Simulation summary

GeSiO4 (space group P3), P3 order with 50% unlike pairs; SevenNet-0 (machine-learned potential); ΔE relative to the P321 configuration: 4.277 meV atom⁻¹